Sr3Ge2O7 in I4/mmm (+3% uniaxial strain along [110]) was studied in DFT (PBEsol), where its electron effective mass equals 0.34 m_e.
Within r2SCAN meta-GGA, half-Heusler YNiSb (biaxially strained by -0.8% in the (001) plane) (remark: doubtful) is found to have an electron effective mass of 0.76 m_e.
Sr5Bi2OTe in P4/mmm, no. 123 was studied in r2SCAN meta-GGA, where its electron effective mass equals 0.25 m_e.
K2TlBr3 in Immm, no. 71 was studied in DFT (PBEsol) (remark: doubtful), where its electron effective mass equals 0.65 m_e.
Mg2SnSiAs4 in I-4, no. 82 (biaxially strained by +1% in the (100) plane) was studied in DFT-LDA, where its electron effective mass equals 0.09 m_e.
NiCr2TiO6 in R3, no. 146 was studied in r2SCAN meta-GGA (remark: doubtful), where its electron effective mass equals 4.01 m_e.
Pb5HgS6 in C2/m (-0.8% biaxial strain in the (001) plane) was studied in DFT (PBEsol), where its electron effective mass equals 0.20 m_e.
TlInCl6 in C2, no. 5 (biaxially strained by -2.4% in the (001) plane) was studied in r2SCAN+D3(BJ), where its electron effective mass equals 0.84 m_e.
KAlSe2 in I4/mcm (+1.2% biaxial strain in the (001) plane) was studied in DFT (PBEsol), where its electron effective mass equals 0.22 m_e.
C10H14O4Pt in P-1, no. 2 was studied in optB88-vdW (remark: doubtful), where its electron effective mass equals 2.80 m_e.
Within GLLB-SC, Be2Zn2TeS3 in Cm, no. 8 (remark: doubtful) is found to have an electron effective mass of 0.38 m_e.
Within DFT-LDA, C2ZnN2Se2 in P21/c is found to have an electron effective mass of 1.05 m_e.
SeO in Ama2 was studied in rev-vdW-DF2, where its electron effective mass equals 0.26 m_e.
Within r2SCAN meta-GGA, a two-dimensional structure of Hf2S3Se is found to have an electron effective mass of 0.42 m_e.
Within DFT (PBEsol), SrCa2MoN4 in Pmn2_1, no. 31 (P = 4 GPa) (remark: doubtful) is found to have an electron effective mass of 1.35 m_e.
CH4 in I-43m (at 1 GPa) was studied in DFT-LDA, where its electron effective mass equals 0.63 m_e.